The (001) surface of NaNi2CoO4 (space group P21/m) was studied in RPBE, where its RPBE adsorption energy of H equals 0.06 eV.